First-principles data

According to r²SCAN+rVV10, a Cl atom (bonded to Ti of the surface) of the adsorbed product of the step MoO2Cl2 → MoO2Cl* + Cl* on bare TiO2 rutile (110) surface (at a coverage of 0.87/nm²) (remark: the product may have lower forms) has a d(Cl–Ti_surf) of 2.21 Å and a Δz above the uppermost heavy atom of the adsorbate-free surface of 1.3 Å.
According to r²SCAN+rVV10, a Cl atom (bonded to Ti of the surface; one of 2 alike) of the adsorbed product of the step MoO2Cl* → MoO2* + Cl* (earlier: MoO2Cl2 dissociates at its bond to Cl) on bare TiN(100) (coverage 0.86 per nm²) (remark: the product may have lower forms) has a d(Cl–Ti_surf) of 2.30 Å and a Δz above the uppermost heavy atom of the adsorbate-free surface of 2.4 Å.